compound & space group & theory & Abbe number \\
\hline
triclinic C$_{6}$H$_{12}$N$_{4}$OS & P$\bar{1}$ & r²SCAN+rVV10 shifted to the HSE06 gap & 12 \\
C14H14CdCl2N2O & P-1 & r²SCAN+rVV10 shifted to the HSE06 gap & 5.5 \\